* ZrGeO4 (I4_1/amd), hole-type charge carriers: HSE06 + spin-orbit coupling Seebeck coefficient at 600 K (doping 1e+18 per cm³) 813 μV/K, Seebeck coefficient at 600 K (doping 1e+19 per cm³) 615 μV/K, Seebeck coefficient at 600 K (doping 1e+20 per cm³) 417 μV/K, Seebeck coefficient at 600 K (doping 1e+21 per cm³) 224 μV/K
* Zr(AsO4)F (C2/m), CB electrons: HSE06 + spin-orbit coupling Seebeck coefficient at 600 K (doping 1e+18 per cm³) -790 μV/K, Seebeck coefficient at 600 K (doping 1e+19 per cm³) -591 μV/K, Seebeck coefficient at 600 K (doping 1e+20 per cm³) -394 μV/K, Seebeck coefficient at 600 K (doping 1e+21 per cm³) -203 μV/K
* Sr(BF4)2 (P-3m1), hole-type charge carriers: HSE06 + spin-orbit coupling (remark: The holes are so heavy that they may hop rather than move in bands, which the calculation assumes) Seebeck coefficient at 600 K (doping 1e+18 per cm³) 879 μV/K, Seebeck coefficient at 600 K (doping 1e+19 per cm³) 681 μV/K, Seebeck coefficient at 600 K (doping 1e+20 per cm³) 483 μV/K, Seebeck coefficient at 600 K (doping 1e+21 per cm³) 286 μV/K
* MgZnSe2 (P3m1), electrons: HSE06 + spin-orbit coupling Seebeck coefficient at 600 K (doping 1e+18 per cm³) -332 μV/K, Seebeck coefficient at 600 K (doping 1e+19 per cm³) -152 μV/K, Seebeck coefficient at 600 K (doping 1e+20 per cm³) -64 μV/K